First-principles data

α-quartz SiO₂(0001) surface at a geminal hydroxyl coverage of 9.7 nm⁻², O atom (bonded to Mo) of intact adsorbed MoOCl4, coverage 0.70 per nm² | r²SCAN on r²SCAN+rVV10 geometries (remark: less sure, as electrons probably drifted into a level that the hole pulls down) | Bader charge of O (with the core hole, counting its charge): -0.44 e | adsorbate's gain of Bader electrons with the core hole (which overstates the charge transfer): 0.13